First-principles data

r2SCAN+rVV10 gives a single Ti adatom on Cu(100) under 3% of biaxial compression a distance to the closest Cu atom at the transition state for the easiest surface hop of 2.39 Å, a height h at the TS of the most favorable hop, above the top atom of the clean surface of 1.91 Å, a Bader charge at the transition state for the most favourable hop of 0.93 e and an unsigned Hirshfeld spin moment of the adatom in the transition state for the easiest hop of 1.93 Bohr magnetons.